Calculated properties

r2SCAN+rVV10 run on cubic CrMn2Si (space group Fm-3m, cubic) finished: calculated energy gap = 0.00 eV
PBEsol run on ScGa (space group P21/m) finished: calculated energy gap = 0.00 eV
PBEsol run on CdHgZnSe3 (space group Imm2) (remark: doubtful: the gap is so narrow that the bands may be crossed or inverted) finished: calculated energy gap = 0.05 eV
HSE12s run on In4AlN2Sb3 (space group R3m) finished: calculated energy gap = 0.00 eV
PBEsol+SOC run on YAg3P (space group P4mm) finished: calculated energy gap = 0.00 eV
optB86b-vdW run on monoclinic Ta4NbW (space group C2/m, monoclinic), -1.6% biaxial strain in the (010) plane finished: calculated energy gap = 0.00 eV
WC run on Hf4RhAu (space group P4/mmm) finished: calculated energy gap = 0.00 eV
HSE12s run on monoclinic RbTlCuAuI4 (space group C2, monoclinic) finished: calculated energy gap = 3.81 eV